First-principles data

r2SCAN+rVV10 predicts that Co₃NiSi₂ [P4̄m2, No. 115] has a density of states within about 0.4 eV of the Fermi level of 0.951 states/eV per atom. DFT-HSE06 predicts that CuAl2-type RhZr₂ has a density of states within about 0.4 eV of the Fermi level of 0.835 states/eV per atom.